Formula; Space group; Case; Method; Remark; Result; expt.
PtFeCo5Ni; Immm, no. 71; -; PET-OMat-S (machine-learned potential); -; volume 12 A^3/atom; -
SrPbZrTiO6; Pmm2, no. 25; -; DFT-PBEsol; -; volume 13 A^3/atom; -
ZnNiIn4O8; F-43m; -; DFT-PBEsol; -; net magnetic moment μ 0.1 Bohr magnetons per atom; -
TiMo; Cmmm, no. 65; -; PET-OMat-S (machine-learned potential); -; E_form -0.1 eV/atom; -
Ba2SrTi3O9; P4mm; Ga substituting for Ti (site 3 of 3), 1 in 6; r2SCAN+rVV10; -; substitution energy E_sub 6.1 eV; -
Nb2WVO8; Cmm2, no. 35; (010) face, 3.4 Å film; revPBE; not the ground state; E_vac − E_F 4.6 eV; -
monoclinic Ga2S3; -; -; HSE06@PBE; -; computed E_gap 2.7 eV; band gap 2.8 eV
Mg2Sn3O8; P6_3mc, no. 186; neutral Vac_Mg (4-fold site), 26-atom cell, from the pure elements; DFT (LDA); doubtful: it includes the strain energy of another functional's geometry; E_form 9.2 eV; -
ordered NaTa0.5Nb0.5O3; Fm-3m, no. 225; -; DFT-PBE; -; E_form -2.6 eV/atom; -
VSe2; P-3m1, no. 164; As_Se, under +1.5% of biaxial strain in the (0001) plane, 1 in 16; DFT (r2SCAN); doubtful; total spin magnetic moment of the cell 0.338 Bohr magnetons; -
rhombohedral CsGeBr3; -; (11-20) face, 16.0 Å film; DFT-PBE; -; computed E_gap 2.0 eV; -
Cs2CdHgF6; Fm-3m; -; DFT-PBE; -; m_e* 0.40 m_e; -
HgIn2Te4; I-42m, no. 121; -; DFT-PBEsol; -; "G_H 14.60 GPa; Young's modulus E in the Hill approximation 37.32 GPa; C11 41.20 GPa; C12 25.91 GPa; C13 20.21 GPa; C33 38.34 GPa"; C11 43.1 GPa (defect stannite, single crystal, 77 K or room temperature, ultrasonic pulse superposition), C12 25.4 GPa (defect stannite, single crystal, 77 K or room temperature, ultrasonic pulse superposition), C13 21.8 GPa (defect stannite, single crystal, ultrasonic pulse superposition), C33 44.7 GPa (defect stannite, single crystal, ultrasonic pulse superposition)
Janus SnSSe; P3m1; sheet, 3 layers; r2SCAN+D3(BJ); doubtful; conduction band minimum below the vacuum level 5.1 eV; -
ordered TaW0.5Mo0.5P2; Amm2, no. 38; neutral Vac_Ta (site 1 of 2), 24-atom cell; DFT-PBE; -; density of electronic states g(E) within roughly 0.4 eV on either side of the Fermi level 0.370 states/eV per atom; -
MnP-type PtGe; Pnma; (001) surface, 6.1 Å film; PET-MAD-S 1.6 (machine-learned potential); -; surface energy γ 1.1 J/m²; -
Y2AlSnGe2; C2/m, no. 12; (100) face, 20.8 Å film; AM05; -; density of electronic states g(E) within roughly 0.2 eV on either side of the Fermi level 0.427 states/eV per atom; -
MgC2; I4/mmm, no. 139; (001) face, 8.4 Å film; HSE06@PBE; -; ionization energy 7.7 eV; -
ZrNbO4; P-4m2, no. 115; P_O (next to 2 Nb), 1 in 16; DFT-PBEsol; doubtful: it includes the strain energy of another functional's geometry; substitution energy E_sub 5.7 eV; -
MoOSe; P213; neutral Mo-on-Se antisite, 24-atom cell, from the pure elements; r2SCAN+rVV10; doubtful: it includes the strain energy of another functional's geometry; E_form 2.4 eV; -
Hg3Li; P6_3/mmc, no. 194; neutral Li_Hg, 24-atom cell, Li-rich; DFT-PBE; -; E_form -0.8 eV; -
V3BiSb; R-3m; -; rev-vdW-DF2; doubtful: it includes the strain energy of another functional's geometry; ΔE_mix vs. R-3m V3Sb2 and R-3m V3Bi2 20.36 meV per atom; -
NiCu; Pm-3m; (110) surface, 5.9 Å film; EAM (force field); -; surface energy γ 2.5 J/m²; -
GeBi2Se2Te2; R3m, no. 160; -; DFT-PBE; -; computed E_gap 0.4 eV; -